At the r2SCANh level, rhombohedral Al4C3 shows a calculated largest gap near EF of 2.260 eV and a calculated HOMO-LUMO gap of 2.260 eV. Experimentally, it has a band gap of 3.0 eV (approximate value).
At the r²SCAN level, aluminum-site tin (site 2 of 4) in orthorhombic Al6AsSb5 in Pmm2, orthorhombic (substitution level 1/24) shows a calculated largest gap near EF of 0.984 eV and a calculated HOMO-LUMO gap of 0.000 eV.
According to DSH, a neutral Al vacancy (site 1 of 2) in In5GaAl2As8 in Pm (32-atom cell) (remark: doubtful: the moment doesn't fit the electron count, so bands are partly filled on this k-mesh) has a calculated HOMO-LUMO gap of 0.000 eV, a total spin magnetic moment of the cell of 1.75 Bohr magnetons and a highest spin magnetic moment among all atomic sites of 0.262 Bohr magnetons.
At the r²SCAN level, a neutral gold vacancy defect (next to 3 Au, 3 In and 6 Pd) in monoclinic Pd4Au3In2 in C2/m, monoclinic (36-atom supercell, elemental reference states) shows a formation energy of 0.86 eV.
According to LDA, a neutral nickel-on-niobium antisite defect in tetragonal NbNi2 in I4/mmm, tetragonal (supercell of 27 atoms, under nickel-rich conditions) (remark: doubtful: it includes the strain energy of another functional's geometry) has a formation energy of 0.71 eV.
According to PBEsol, the (10-10) facet of hexagonal Zr6SnBi2 in P-62m, hexagonal (t_film = 13.3 Å) has a surface energy per unit area of 1.46 J m⁻².
At the r²SCAN level, tin-site aluminum in hexagonal Nb4SnC2P in P-6m2, hexagonal (substitution level 1/4) shows a substitution energy E_sub of -0.26 eV.
At the PBEsol level, TiRh2Co in C2/m shows an electronic density of states near the Fermi level (within about 0.4 eV) of 1.103 states/eV per atom, a spin polarisation near the Fermi level of -7.12 %, a G_VRH of 128.3 GPa, a polycrystalline Young's modulus (Hill) of 328.3 GPa, a highest spin magnetic moment among all atomic sites of 0.232 Bohr magnetons and a ν (Hill average) of 0.280.